Task: estimate the MACE-MPA-0 (machine-learned potential) result for a neutral Fe vacancy (site 1 of 4) in Fe13Co3 [P4/mmm] (32-atom cell, Fe-rich).
Answer: formation energy 2.01 eV

Q: What does LDA+U give for CoTeBr [#160]?
A: The direction-averaged hole mass mh (harmonic mean) is 0.796 mₑ.

Q: What does AM05 give for Y3Pd2Zn [P4/mmm]?
A: The density of states N(E) averaged over approximately EF ± 0.4 eV is 0.715 states/eV per atom.

Task: estimate the r²SCAN result for In_Mg in MgCuP [#194] (1 in 24).
Answer: density of states N(E) averaged over approximately EF ± 0.4 eV 0.102 states/eV per atom

Task: estimate the optPBE-vdW result for Cd4Zn4Se7Te [#156].
Answer: enthalpy of formation -0.60 eV/atom

Task: estimate the HSE result for Zn_Cu in RbCuTe3 [#15] (1 in 6) (remark: doubtful: it includes the strain energy of another functional's geometry).
Answer: energy of substitution -0.36 eV

Task: estimate the r²SCAN result for the (11-20) surface of VW2CN2 [P-6m2] (7.1 Å film).
Answer: surface energy σ 3.32 J/m2

Q: What does r²SCAN give for a neutral V-on-Pd antisite in V2Pd [P4/nmm] (24-atom cell) (remark: doubtful)?
A: The mean outward relaxation of the nearest neighbours around the defect is -0.032 Å and the maximum atomic displacement in the host lattice is 0.076 Å.

Q: What does r²SCAN+SOC give for the (100) face of In3AsS2 [#71] (7.9 Å film)?
A: The surface energy σ is 0.40 J/m2.

Q: What does PET-OMat-S (machine-learned potential) give for Na_Ca in Ba2CaBiO6 [#148] (1 in 4)?
A: The energy of substitution is 4.81 eV.

Task: estimate the HSE result for a (010) film of GdSi (about 8 Å thick, with Zr for the outermost Gd).
Answer: density of states N(E) averaged over approximately EF ± 0.2 eV 0.273 states/eV per atom, spin polarization P close to the Fermi level 24.32 % and highest spin moment of any atom 7.117 μ_B

Q: What does LDA give for La4Pt4MgIn [P4/m]?
A: The calculated VBM–CBM gap is 0.00 eV.

Task: estimate the GGA-PBEsol result for the (010) face of Mg2AgInS4 [#8] (6.1 Å film).
Answer: valence band maximum below the vacuum level 5.34 eV

Task: estimate the r²SCAN result for the (100) face of Sc3SeS2 [#71] (3.7 Å film).
Answer: density of states N(E) averaged over approximately EF ± 0.2 eV 0.591 states/eV per atom

Task: estimate the GGA-PBEsol result for In substituting for Ti (site 2 of 2) in Sr2Ti3O8 [C2/m] (1 in 6).
Answer: energy of substitution 7.16 eV

Task: estimate the HSE03 result for a two-dimensional (2D) nanosheet of VSn4Se10 [#12] (2 layers) (remark: doubtful: the cells may differ in a second way, such as a distortion that only some of them made, so their differences needn't come from the stated change).
Answer: total magnetic moment per atom 0.07 μB/atom

Q: What does HSE give for Y4PtZn2Al [#166]?
A: The calculated VBM–CBM gap is 0.00 eV.

Q: What does LDA give for nickel monoxide [#131]?
A: The density of states N(E) averaged over approximately EF ± 0.4 eV is 0.532 states/eV per atom.

Task: estimate the GGA-PBEsol result for a neutral N vacancy in Na3N [Pm-3m] (32-atom cell, N-rich).
Answer: formation energy -0.37 eV

Q: What does GGA-PBEsol give for Ba2Cu2HfS5 [#12] (remark: doubtful: the gap is so narrow that the bands may be crossed or inverted)?
A: The calculated VBM–CBM gap is 0.10 eV.

Task: estimate the N12 result for neutral O_i in Mg2ZnIn8 [#123] (33-atom cell).
Answer: density of states N(E) averaged over approximately EF ± 0.4 eV 0.409 states/eV per atom

Task: estimate the HSE result for the (100) face of rubidium calcium chloride [#127] (7.4 Å film).
Answer: calculated smallest direct gap 6.392 eV

Task: estimate the r²SCAN result for the (110) surface of TiSnS3Se [Imm2] (10.1 Å film).
Answer: EA 5.14 eV

Q: What does r²SCAN give for neutral v_In (site 3 of 8) in Au5In8Sb2 [#8] (45-atom cell) (remark: doubtful)?
A: The density of states N(E) averaged over approximately EF ± 0.4 eV is 0.324 states/eV per atom.